We ran vdW-DF3-opt2 on the (010) face of La2Co2Ge2N (C2/m) (5.9 Å film) and found that its workfunction is 3.87 eV.
When the (110) face of TiNbWAl (P4mm) (11.5 Å film) is calculated with r²SCAN+D3(BJ)-ATM, the workfunction is 4.68 eV.
We ran r²SCAN on the (11-20) face of Sc2TeS (P63/mmc) (7.6 Å film) and found that its workfunction is 3.36 eV.
We ran r²SCAN on a (11-20) slab of NiSn (about 14 Å thick) and found that its workfunction is 4.58 eV.
When I substituting for Te (site 2 of 4) in a sheet of TaMoTe4 (1 in 24) is calculated with GGA-PBEsol (remark: doubtful), the workfunction is 4.73 eV.
When the (110) face of PtAuAg2 (Pmm2) (4.6 Å film) is calculated with GGA-PBEsol, the workfunction is 5.27 eV.
When the (11-20) face of Al2C (P-3m1) (6.2 Å film) is calculated with LDA, the workfunction is 4.55 eV.
When a (100) film of Sc2PdSi2 (about 13 Å thick (on the ordered crystal's own axes), with Mg for the outermost Sc) is calculated with GGA-PBEsol, the workfunction is 4.13 eV.
When a (110) slab of HfZr2Ag (about 9 Å thick) is calculated with GGA-PBEsol, the workfunction is 3.89 eV.
We ran r²SCAN on the (010) surface of Mg2YNi (Cmcm) (9.9 Å film) and found that its workfunction is 2.95 eV.
We ran HSE06 on a (100) slab of Y2HfGa2 (about 14 Å thick (on the ordered crystal's own axes)) and found that its workfunction is 3.23 eV.
When the (11-20) face of ZrCuSn (P-6m2) (4.4 Å film) is calculated with HISS, the workfunction is 4.53 eV.
When the (110) face of ZrRuIrAl (F-43m) (6.6 Å film) is calculated with GGA-PBEsol, the workfunction is 4.42 eV.
When a (100) slab of TaSiP (about 8 Å thick (on the ordered crystal's own axes), with Nb for the outermost Ta) is calculated with LDA, the workfunction is 4.85 eV.
We ran HSE06 on the (101) face of HfCuGe2 (P4/nmm) (3.5 Å film) and found that its workfunction is 4.36 eV.
When the (10-10) surface of Y3CuAl5 (P-62m) (6.0 Å film) is calculated with r²SCAN, the workfunction is 3.37 eV.
We ran HSE03+SOC on the (10-10) surface of LaScPd2Ga2 (P-3m1) (3.8 Å film) and found that its workfunction is 4.08 eV.
When the (010) face of CaGa4 (C2/m) (12.1 Å film) is calculated with SCAN+rVV10, the workfunction is 4.08 eV.
When the (010) face of TiSi (titanium monosilicide) (Cmcm) (18.6 Å film) is calculated with vdW-DF2, the workfunction is 3.90 eV.
When the (101) face of PtSi (platinum silicide) (I4/mcm) (8.0 Å film) is calculated with HSE06, the workfunction is 4.71 eV. In the lab, PtSi (Pnma) shows a work function of 5.4 eV (approximate mid-value of reported values).
When a V(Ta)^{0} center in a sheet of TaPdNiTe3 (36-atom cell) is calculated with v2-sregTM, the workfunction is 4.69 eV.
When the (100) face of MnCo (Pmma) (9.7 Å film) is calculated with GGA-PBEsol, the workfunction is 5.38 eV.
When the (010) face of Ti5Nb (Amm2) (4.9 Å film) is calculated with HSE06, the workfunction is 3.40 eV.
We ran LDA on a V(I)^{0} center in a sheet of Ca2MnI6 (36-atom cell) and found that its workfunction is 3.67 eV.
We ran GGA-PBEsol on the (101) surface of Sr2YCu3O6 (P4/mmm) (7.1 Å film) and found that its workfunction is 3.46 eV.
When an isolated sheet of ZrSnS2Te2 (Pm) (5 layers) is calculated with r²SCAN (remark: doubtful), the workfunction is 5.61 eV.
We ran vdW-DF2 on the (11-20) face of Nb4GeC2Sb (P-6m2) (4.9 Å film) and found that its workfunction is 3.96 eV.
We ran r²SCAN on the (110) face of V3C (Cmcm) (8.4 Å film) and found that its workfunction is 3.80 eV.
We ran r²SCAN+rVV10 on the (110) face of BaCuMnSe3 (Cmcm) (11.4 Å film) and found that its workfunction is 4.32 eV.
When the (010) face of HfTiV2O8 (Cmmm) (9.9 Å film) is calculated with GGA-PBEsol, the workfunction is 5.03 eV.
We ran r²SCAN+SOC on the (110) face of ScHfIrPd (F-43m) (6.9 Å film) and found that its workfunction is 3.98 eV.
When a neutral Ti vacancy in a sheet of Ti2ZrMoSe8 (24-atom cell) is calculated with r²SCAN, the workfunction is 5.70 eV.